Computed values

Task: estimate the DFT-PBE result for Cd₃Zn₂MgO₆ (#5).
Answer: directional harmonic mean hole mass ⟨1/m_h*⟩⁻¹ 0.220 m0 and excess enthalpy over a mechanical mixture of C2 MgZn₅O₆ and C2 MgCd₅O₆ 18.82 meV per atom

Q: What does DFT-PBEsol give for Al6Sb2PAs3 (Cm)?
A: The directional harmonic mean hole mass ⟨1/m_h*⟩⁻¹ is 0.233 m0.

Task: estimate the DFT-PBEsol result for CrLi₂O₄ (#63).
Answer: directional harmonic mean hole mass ⟨1/m_h*⟩⁻¹ 1.890 m0

Task: estimate the rVV10 result for 1T-HfS2 (P-3m1).
Answer: directional harmonic mean hole mass ⟨1/m_h*⟩⁻¹ 0.704 m0

Q: What does DFT-PBE give for PbSnBa₂O₆ (#87)?
A: The directional harmonic mean hole mass ⟨1/m_h*⟩⁻¹ is 1.515 m0.

Q: What does DFT-PBEsol give for ordered Ga₀.₅Al₀.₅Sb₀.₂₅As₀.₇₅ (#160)?
A: The directional harmonic mean hole mass ⟨1/m_h*⟩⁻¹ is 0.092 m0 and the excess enthalpy over a mechanical mixture of R3m GaAlSb₂ and R3m GaAlAs₂ is 26.45 meV per atom.

Q: What does DFT-PBEsol give for CoVSi (#216)?
A: The directional harmonic mean hole mass ⟨1/m_h*⟩⁻¹ is 0.691 m0.

Task: estimate the WC result for Al₃GaB₂AsP₅ (#8).
Answer: directional harmonic mean hole mass ⟨1/m_h*⟩⁻¹ 0.326 m0

Task: estimate the PBE+D3(BJ) result for PtSnS₄ (#12) (remark: doubtful).
Answer: directional harmonic mean hole mass ⟨1/m_h*⟩⁻¹ 0.598 m0

Q: What does DFT-PBE give for ordered In₀.₅Al₀.₂₅Ga₀.₂₅N (#6)?
A: The directional harmonic mean hole mass ⟨1/m_h*⟩⁻¹ is 0.292 m0.

Task: estimate the DFT (LDA) result for a sheet of Bi2Te2S (R3m) (1 layer).
Answer: directional harmonic mean hole mass ⟨1/m_h*⟩⁻¹ 0.686 m0

Task: estimate the RPBE result for GaCuPCl (#160).
Answer: directional harmonic mean hole mass ⟨1/m_h*⟩⁻¹ 0.393 m0

Task: estimate the DFT-PBEsol result for Ga4Al2P3As3 (Cm).
Answer: directional harmonic mean hole mass ⟨1/m_h*⟩⁻¹ 0.215 m0

Q: What does DFT-PBEsol give for ordered Na₀.₅Li₀.₅Ta₀.₅Nb₀.₅O₃ (#146)?
A: The directional harmonic mean hole mass ⟨1/m_h*⟩⁻¹ is 2.677 m0 and the excess enthalpy over a mechanical mixture of R3 NaLiTa₂O₆ and R3 NaLiNb₂O₆ is 1.401 meV per atom.

Task: estimate the PBE+D3(BJ) result for InBiSe₃ (#160).
Answer: directional harmonic mean hole mass ⟨1/m_h*⟩⁻¹ 0.396 m0

Task: estimate the PBE+D3(BJ) result for a 2D sheet of SiSSe (#156) (1L) (remark: doubtful).
Answer: directional harmonic mean hole mass ⟨1/m_h*⟩⁻¹ 0.406 m0

Task: estimate the DFT-PBE result for Cd6S3Te2Se (P31m).
Answer: directional harmonic mean hole mass ⟨1/m_h*⟩⁻¹ 0.171 m0, G_VRH 14.78 GPa, E_VRH 39.84 GPa, ω_max(Γ) of the simulation cell 245.7 cm⁻¹, excess enthalpy over a mechanical mixture of P3m1 Cd₂SSe and P3m1 Cd₂STe -0.415 meV per atom and polycrystalline Poisson's ratio ν (Hill average) 0.348

Q: What does DFT-PBE give for HgTeWO₆ (#113)?
A: The directional harmonic mean hole mass ⟨1/m_h*⟩⁻¹ is 1.712 m0, the G_VRH is 19.12 GPa, the E_VRH is 49.70 GPa, the elastic constant C11 is 100.0 GPa and the elastic constant C12 is 58.07 GPa.

Q: What does AM05 give for ZnMgCd₄Se₂Te₄ (#156)?
A: The directional harmonic mean hole mass ⟨1/m_h*⟩⁻¹ is 0.218 m0.

Q: What does DFT (LDA) give for alpha-PbO?
A: The directional harmonic mean hole mass ⟨1/m_h*⟩⁻¹ is 3.177 m0.

Q: What does AM05 give for ordered Ba₀.₅Sr₀.₅Hf₀.₅Ti₀.₅O₃ (#47) (remark: doubtful)?
A: The directional harmonic mean hole mass ⟨1/m_h*⟩⁻¹ is 1.273 m0.

Q: What does DFT-PBE give for GaAl₂As₃ (#1)?
A: The directional harmonic mean hole mass ⟨1/m_h*⟩⁻¹ is 0.206 m0.

Q: What does rSCAN give for ordered BaZr₀.₅Hf₀.₂₅Ti₀.₂₅O₃ (#107) (remark: doubtful)?
A: The directional harmonic mean hole mass ⟨1/m_h*⟩⁻¹ is 1.263 m0.

Q: What does DFT-PBEsol give for ordered Cd₀.₅Zn₀.₅Te₀.₂₅Se₀.₇₅ (#160)?
A: The directional harmonic mean hole mass ⟨1/m_h*⟩⁻¹ is 0.171 m0.

Task: estimate the rSCAN result for Rb2Mg8YLuSb8 (C2/m).
Answer: directional harmonic mean hole mass ⟨1/m_h*⟩⁻¹ 0.211 m0

Task: estimate the rev-vdW-DF2 result for HfSnO₃ (#148).
Answer: directional harmonic mean hole mass ⟨1/m_h*⟩⁻¹ 0.578 m0

Q: What does DFT-r2SCAN give for a 2D sheet of Sn₂ZrSeS₅?
A: The directional harmonic mean hole mass ⟨1/m_h*⟩⁻¹ is 0.496 m0 and the enthalpy of mixing from the two-dimensional end members ZrSn₂S₆ and ZrSn₂Se₆ of the same structure type is -5.229 meV per atom.

Task: estimate the rev-vdW-DF2 result for In2Te5 (Cmc21) (remark: doubtful).
Answer: directional harmonic mean hole mass ⟨1/m_h*⟩⁻¹ 0.354 m0

Task: estimate the DFT-PBEsol result for Y2TaNbO8 (C2).
Answer: directional harmonic mean hole mass ⟨1/m_h*⟩⁻¹ 1.797 m0, ω_max(Γ) of the simulation cell 802.5 cm⁻¹ and excess enthalpy over a mechanical mixture of C2/c YTaO₄ and C2/c YNbO₄ 0.087 meV per atom

Q: What does PBE+D3(BJ) give for ordered CdI₁.₅Cl₀.₅ (#166) (remark: doubtful)?
A: The directional harmonic mean hole mass ⟨1/m_h*⟩⁻¹ is 0.767 m0.

Task: estimate the PBE+D3(BJ) result for a 2D sheet of β-GaS (#194) (N = 2 layers) (remark: doubtful).
Answer: directional harmonic mean hole mass ⟨1/m_h*⟩⁻¹ 4.281 m0

Task: estimate the PBE+D3 result for Rb4Cl3F (Pm-3m) (remark: doubtful).
Answer: directional harmonic mean hole mass ⟨1/m_h*⟩⁻¹ 5.834 m0